Calculated properties

AlB2-type ScB2 (space group P6/mmm), orientation-averaged, single crystal, diffuse surface scattering (p = 0) | RPBE + a Boltzmann size-effect model (remark: not checked against measurements; its bulk resistivity comes from a calculation that missed its lab check) | thin-film resistivity at 295 K and 5 nm thickness: 18.0 micro-ohm cm | thin-film resistivity at 295 K and 10 nm thickness: 13.4 micro-ohm cm | thin-film resistivity at 295 K and 20 nm thickness: 10.9 micro-ohm cm | thin-film resistivity at 295 K and 50 nm thickness: 9.35 micro-ohm cm
NiAs-type IrSn (space group P63/mmc), (11-20) top surface, current in that plane and perpendicular to [0001], single crystal with fully diffuse surfaces | r2SCAN + a Boltzmann size-effect model (remark: not checked against measurements; its bulk resistivity comes from a calculation that missed its lab check) | thin-film resistivity at 295 K and 5 nm thickness: 15.4 micro-ohm cm | thin-film resistivity at 295 K and 10 nm thickness: 12.1 micro-ohm cm | thin-film resistivity at 295 K and 20 nm thickness: 10.2 micro-ohm cm
LuOs2Si2 (space group I4/mmm), (111) top surface, current in that plane and perpendicular to [1-10], single crystal with fully diffuse surfaces | r2SCAN + a Boltzmann size-effect model (remark: not checked against measurements; its bulk resistivity comes from a calculation that missed its lab check) | thin-film resistivity at 295 K and 5 nm thickness: 26.2 micro-ohm cm | thin-film resistivity at 295 K and 10 nm thickness: 22.0 micro-ohm cm | thin-film resistivity at 295 K and 20 nm thickness: 19.8 micro-ohm cm
L12 AuCu3 (space group Pm-3m), (110) surface orientation, in-plane transport direction orthogonal to [001], no grain boundaries, purely diffuse surface scattering | r2SCAN + a Boltzmann size-effect model (remark: not checked against measurements; its bulk resistivity comes from a calculation that missed its lab check) | thin-film resistivity at 295 K and 5 nm thickness: 14.8 micro-ohm cm | thin-film resistivity at 295 K and 10 nm thickness: 9.04 micro-ohm cm | thin-film resistivity at 295 K and 20 nm thickness: 6.02 micro-ohm cm
RhSi (space group Pnma), (010) top surface, current along [100], single crystal with fully diffuse surfaces | r2SCAN + a Boltzmann size-effect model (remark: not checked against measurements; its bulk resistivity comes from a calculation that missed its lab check) | thin-film resistivity at 295 K and 5 nm thickness: 450 micro-ohm cm | thin-film resistivity at 295 K and 10 nm thickness: 346 micro-ohm cm | thin-film resistivity at 295 K and 20 nm thickness: 294 micro-ohm cm
Nb (space group Im-3m), monocrystalline with (111) top facet, current flow along [10-1], zero surface specularity | r2SCAN + a Boltzmann size-effect model (remark: the phonons aren't converged) | thin-film resistivity at 295 K and 5 nm thickness: 23.2 micro-ohm cm | thin-film resistivity at 295 K and 10 nm thickness: 21.3 micro-ohm cm | thin-film resistivity at 295 K and 20 nm thickness: 20.4 micro-ohm cm
GaAu2Mg (space group P63/mmc), monocrystalline with (10-11) top facet, current flow along [-12-10], zero surface specularity | r2SCAN + a Boltzmann size-effect model (remark: not checked against measurements; its bulk resistivity comes from a calculation that missed its lab check) | thin-film resistivity at 295 K and 5 nm thickness: 19.6 micro-ohm cm | thin-film resistivity at 295 K and 10 nm thickness: 13.2 micro-ohm cm | thin-film resistivity at 295 K and 20 nm thickness: 9.77 micro-ohm cm
Re2C (space group P63/mmc), orientation-averaged, single crystal, diffuse surface scattering (p = 0) | RPBE + a Boltzmann size-effect model (remark: not checked against measurements; its bulk resistivity comes from a calculation that missed its lab check) | thin-film resistivity at 295 K and 5 nm thickness: 21.9 micro-ohm cm | thin-film resistivity at 295 K and 10 nm thickness: 15.9 micro-ohm cm | thin-film resistivity at 295 K and 20 nm thickness: 12.6 micro-ohm cm | thin-film resistivity at 295 K and 50 nm thickness: 10.6 micro-ohm cm
filled Re3B-type V3PN, (111) surface orientation, in-plane transport direction orthogonal to [1-10], no grain boundaries, purely diffuse surface scattering | r2SCAN + a Boltzmann size-effect model (remark: not checked against measurements; its bulk resistivity comes from a calculation that missed its lab check; the mean free path is too short for Boltzmann transport to be reliable) | thin-film resistivity at 295 K and 5 nm thickness: 62.7 micro-ohm cm | thin-film resistivity at 295 K and 10 nm thickness: 57.6 micro-ohm cm | thin-film resistivity at 295 K and 20 nm thickness: 55.2 micro-ohm cm
Ag5Sr (space group P6/mmm), orientation-averaged, single crystal, diffuse surface scattering (p = 0) | r2SCAN+SOC + a Boltzmann size-effect model (remark: not checked against measurements; its bulk resistivity comes from a calculation that missed its lab check) | thin-film resistivity at 295 K and 5 nm thickness: 20.9 micro-ohm cm | thin-film resistivity at 295 K and 10 nm thickness: 14.9 micro-ohm cm | thin-film resistivity at 295 K and 20 nm thickness: 11.7 micro-ohm cm | thin-film resistivity at 295 K and 50 nm thickness: 9.61 micro-ohm cm
C40 NbSi2, orientation-averaged, single crystal, diffuse surface scattering (p = 0) | r2SCAN + a Boltzmann size-effect model (remark: not checked against measurements; its bulk resistivity comes from a calculation that missed its lab check) | thin-film resistivity at 295 K and 5 nm thickness: 55.2 micro-ohm cm | thin-film resistivity at 295 K and 10 nm thickness: 44.4 micro-ohm cm | thin-film resistivity at 295 K and 20 nm thickness: 38.8 micro-ohm cm | thin-film resistivity at 295 K and 50 nm thickness: 35.5 micro-ohm cm
AlTiAu2 (space group Fm-3m), monocrystalline with (111) top facet, current flow along [10-1], zero surface specularity | RPBE + a Boltzmann size-effect model (remark: not checked against measurements; its bulk resistivity comes from a calculation that missed its lab check; the lattice has imaginary phonons at 295 K in one or more functionals) | thin-film resistivity at 295 K and 5 nm thickness: 65.7 micro-ohm cm | thin-film resistivity at 295 K and 10 nm thickness: 58.0 micro-ohm cm | thin-film resistivity at 295 K and 20 nm thickness: 54.6 micro-ohm cm
tetragonal WSi2 (space group I4/mmm), (100) surface orientation, in-plane transport direction orthogonal to [010], no grain boundaries, purely diffuse surface scattering | r2SCAN + a Boltzmann size-effect model (remark: not checked against measurements; its bulk resistivity comes from a calculation that missed its lab check) | thin-film resistivity at 295 K and 5 nm thickness: 18.9 micro-ohm cm | thin-film resistivity at 295 K and 10 nm thickness: 14.7 micro-ohm cm | thin-film resistivity at 295 K and 20 nm thickness: 12.2 micro-ohm cm
MnP-type NiSi, orientation-averaged, single crystal, diffuse surface scattering (p = 0) | r2SCAN + a Boltzmann size-effect model (remark: not checked against measurements; its bulk resistivity comes from a calculation that missed its lab check) | thin-film resistivity at 295 K and 5 nm thickness: 21.1 micro-ohm cm | thin-film resistivity at 295 K and 10 nm thickness: 15.4 micro-ohm cm | thin-film resistivity at 295 K and 20 nm thickness: 12.2 micro-ohm cm | thin-film resistivity at 295 K and 50 nm thickness: 10.3 micro-ohm cm
hcp Ti, monocrystalline with (10-11) top facet, current flow along [-12-10], zero surface specularity | PBEsol + a Boltzmann size-effect model (remark: the lattice has imaginary phonons at 295 K in one or more functionals) | thin-film resistivity at 295 K and 5 nm thickness: 60.5 micro-ohm cm | thin-film resistivity at 295 K and 10 nm thickness: 54.4 micro-ohm cm | thin-film resistivity at 295 K and 20 nm thickness: 51.5 micro-ohm cm
MgAl2 (space group I41/amd), (110) top surface, current in that plane and perpendicular to [1-10], single crystal with fully diffuse surfaces | r2SCAN + a Boltzmann size-effect model (remark: not checked against measurements; its bulk resistivity comes from a calculation that missed its lab check) | thin-film resistivity at 295 K and 5 nm thickness: 15.4 micro-ohm cm | thin-film resistivity at 295 K and 10 nm thickness: 11.1 micro-ohm cm | thin-film resistivity at 295 K and 20 nm thickness: 8.67 micro-ohm cm